Computed values

Q: What does optB88-vdW//r2SCAN+rVV10 give for the reaction Mo(PhEt)2 → Mo(PhEt)* + PhEt (Mo(PhEt)2 = bis(ethylbenzene)molybdenum) on hydroxylated monoclinic ZrO2(-111) facet bearing 4.5 bridging OH groups per square nanometer (simulation cell cross-section 1.33 nm²) (remark: not checked against measurements)?
A: The reaction energy (from the separated reactants to the separated products) is -0.13 eV.

Task: estimate the ωB97M-V//r2SCAN+rVV10 result for the reaction AsH3(g) → AsH2* + H* (dissociative adsorption; AsH2 goes to the In atom and H to the P atom) at the two atoms of one dimer (bare In and bare P) on mixed-dimer (2×4) reconstruction of clean InP(001) (periodic surface cell, 2.77 nm²) (remark: r2SCAN+rVV10 missed its lab check on barriers).
Answer: activation barrier (from the adsorbed state) 1.12 eV, transition-state energy (relative to the separated reactants) 0.60 eV and reverse barrier 1.68 eV

Task: estimate the DD-r2SCAN result for the point defect Ag_Zn in ZnO (N↑ − N↓ equivalent to 1 μB at q = 0 and 0 μB at q = -1).
Answer: mass-weighted displacement ΔQ between the charge states (0/-1) 1.87 amu^½ Å and largest displacement of an atom between the charge states (0/-1) 0.18 Å

Task: estimate the transition-state theory on r2SCAN+rVV10 result for the reaction SiH2Cl2(g) → SiH2Cl* + Cl* (dissociative adsorption) at the two atoms of one dimer (bare Ge and bare Ge) on otherwise H-covered Si0.75Ge0.25(001)-2×1, strained to the lattice of Si (−1.0%) (2.36 nm² cell) (remark: this method missed its lab check on barriers; one random arrangement of the alloy).
Answer: log10 of the rate constant of crossing the barrier in s⁻¹ (from the adsorbed state, 800 °C) 10.4 and log10 of the rate constant of crossing the barrier in s⁻¹ (from the adsorbed state, 1000 °C) 10.6